Calculated properties

* clean Ta(110) surface, surface Ta atom (bonded to H and 10 Ta, and to C of the adsorbate; level with the adsorbate-free surface's top heavy atom; one of 2 alike) beside the adsorbed product of the step GaMe3 → GaMe2* + Me*, adsorbate coverage of 0.81 per nm²: PBEsol ΔSCF on r2SCAN+rVV10 geometries (remark: its lab check passed, but had no case like this; the product may have lower forms) E<sub>B</sub>(Ta 4f7/2) (E<sub>F</sub> = 0, calibrated to one experimental line) 21.88 eV, tantalum 4f7/2 core-electron binding energy shift (ΔCEBE) from the same level in the substrate 0.32 eV
* clean Rh(111) surface, Ta atom (in Cl4Ta; bonded to 4 Cl, and to 3 Rh of the surface) of the adsorbed product of the step TaCl5 → TaCl4* + Cl*, adsorbate coverage of 1.01 per nm²: PBEsol ΔSCF on r2SCAN+rVV10 geometries (remark: its lab check passed, but had no case like this; its calibration, in a metal, may not carry over; the product may have lower forms; less sure for a transition metal in a compound) E<sub>B</sub>(Ta 4f7/2) (E<sub>F</sub> = 0, calibrated to one experimental line) 24.06 eV
* clean AlN(10-10), Ta atom (bonded to 5 Cl, and to 2 N of the surface) of intact adsorbed TaCl5, adsorbate coverage of 1.08 per nm²: r2SCAN ΔSCF on r2SCAN+rVV10 geometries (remark: its lab check passed, but had no case like this; partly dissociated, with a bond stretched by over 18%; its calibration, in a metal, may not carry over; at best metastable, as a reacted form is lower; less sure, as electrons probably drifted into a level that the hole pulls down; less sure for a transition metal in a compound) Ta 4f7/2 core-level binding energy (CLBE, from the surface's pre-adsorption vacuum level, aligned to one measured peak) 31.39 eV
* clean α-Al<sub>2</sub>O<sub>3</sub>(0001), Ta atom (bonded to 5 N) of intact adsorbed Ta(NMe2)5, adsorbate coverage of 0.73 per nm²: r2SCAN ΔSCF on r2SCAN+rVV10 geometries (remark: its lab check passed, but had no case like this; partly dissociated, with a bond stretched by over 18%; its calibration, in a metal, may not carry over; at best metastable, as a reacted form is lower; less sure for a transition metal in a compound) Ta 4f7/2 core-level binding energy (CLBE, from the surface's pre-adsorption vacuum level, aligned to one measured peak) 30.73 eV